Calculations on Li2HfTeO6 [R3, no. 146] with r²SCAN+rVV10 yield a density of 6.17 g/cm³ and a cohesive energy of 5.25 eV/atom. Calculations on ScHfC2 [P4/nmm, no. 129] with r²SCAN yield a shear modulus of 126 GPa and a Young's modulus of 313 GPa. Calculations on KNaSeF6 [P312, no. 149] with r²SCAN+rVV10 yield a net magnetic moment of 0.00 μB/atom. With r²SCAN, we obtain for Rb2CuSbSe4 [P21/m, no. 11] a net magnetic moment of 0.00 μB/atom.